Calculated properties

## SrNiIn (Pnma)
HSE06 results
N(E) within ~0.4 eV of EF: 0.448 states/eV per atom

## V (Im3̄m), substitutional Bi impurity (Bi_V), sublattice concentration 1/32
r2SCAN results
a-axis lattice constant: 3.007 angstrom
average bond length at the dopant site (8 nearest neighbors): 2.758 angstrom
relative variation of the volume per atom: 2.444 %

## Fe-Co-Ni compound Fe₂CoNi₂ (R3̄m), (101̄1) surface, 8.6 Å thick film
PBEsol results
E_surf: 2.77 J m⁻²

## scandium bismuth sulfide ScBi₃S₆ (R3̄), As substitutional on S (As_S) (site 2 of 2), sublattice concentration 1/24
PBEsol results
total spin moment per cell: 1 Bohr magnetons
maximum site-projected spin moment: 0.307 Bohr magnetons

## palladium telluride Pd₇Te (Fm3̄m), neutral missing Pd atom (V_Pd) (next to 12 Pd), 32-site supercell, μ_Te at the Te-rich limit
PBEsol results
ΔEf: 1.43 eV

## La3InGa (Fmmm)
r2SCAN results
a-axis lattice constant: 7.355 angstrom
cell parameter along the b axis: 9.700 angstrom
lattice parameter c: 17.04 angstrom
density: 6.570 g/cm³
mean NN distance: 3.141 angstrom
mean bond length at the Ga site for 8-fold coordination: 3.210 angstrom

## gold indium germanide Au₅InGe (P4/mmm)
r2SCAN results
a-axis lattice constant: 4.375 angstrom
lattice parameter c: 6.877 angstrom

## titanium niobium antimonide TiNb₂Sb (P4₂/mmc), Pb substitutional on Sb (Pb_Sb), sublattice concentration 1/8
HSE06 results
energy of substitution: 1.56 eV

## CaZn2TeO6 (R3)
PBEsol results
average electron effective mass: 0.31 m₀

## Au6Ag2Zn3 (C2/m)
r2SCAN results
atomic volume: 16.5 Å³/atom

## Ti-Fe-Ga compound Ti₃Fe₄Ga (P4/mmm), neutral missing Fe atom (V_Fe) (14-fold site), 32-atom supercell, elemental reference states
MACE-MPA-0 (machine-learned potential) results
remark: doubtful: a label or description may not fit the structure that was computed
ΔEf: 1.92 eV

## V3W2Mo3 (Immm), (010) surface, 4.4 Å film
r2SCAN results
E_surf: 3.11 J m⁻²

## calcium titanium nitride CaTiN₂ (Pmmn), (100) surface, 3.6 Å thick film
r²SCAN+rVV10 results
CBM depth below vacuum: 1.43 eV

## ordered InTe₀.₂₅Se₀.₃₇₅S₀.₃₇₅ (Pm), Ge substitutional on In (Ge_In) (site 3 of 8), sublattice concentration 1/16
LDA results
remark: doubtful
total spin moment per cell: 0.493 Bohr magnetons
maximum site-projected spin moment: 0.079 Bohr magnetons

## rubidium strontium tantalum oxide RbSr₂TaO₅ (Immm), (010) surface, 12.5 Å thick film
r2SCAN results
VBM depth below vacuum: 5.03 eV

## cesium sodium titanium oxide CsNaTiO₃ (Cmcm), Se substitutional on O (Se_O) (6-fold site), sublattice concentration 1/24
MACE-MPA-0+D3(BJ) (machine-learned potential) results
energy of substitution: 3.85 eV

## Pd-Au-Ag-In compound Pd₂AuAg₂In₂ (C2/m), neutral Pd on the Au site (Pd_Au), 28-atom supercell, elemental reference states
PET-OMat-S (machine-learned potential) results
ΔEf: -0.35 eV

## Pd-Ni-In compound PdNiIn₃ (P3̄m1), (101̄0) surface, 15.4 Å thick film
r2SCAN results
E_surf: 1.25 J m⁻²

## Ru-Fe-Ir compound Ru₄FeIr₄ (I4/mmm), (101) surface, 13.6 Å thick film
r2SCAN results
remark: doubtful
vacuum work function: 4.92 eV

## Sc4Rh5In (P4/mmm), (101) surface, 12.6 Å film
r2SCAN results
mean NN distance: 2.659 angstrom
extent of the slab's atomic coordinates along the surface normal: 11.74 angstrom
shortest interatomic distance: 2.509 angstrom

## Sc₄SiAsS₂ (P2/m), Zn substitutional on Si (Zn_Si), sublattice concentration 1/4
MACE-MPA-0 (machine-learned potential) results
energy of substitution: 1.12 eV

## Ti-Rh compound Ti₂Rh₃, (001)-cut slab, ca. 8 Å thick, outermost rhodium exchanged for cobalt
LDA results
computed bandgap: 0.00 eV

## YSc2InN4 (C2/m)
PBEsol results
average electron effective mass: 0.42 m₀

## Sr₂In₄O₇N (P1), dopants far apart
rev-vdW-DF2 results
remark: doubtful
computed maximum bandgap in the neighbourhood of the Fermi energy: 0.691 eV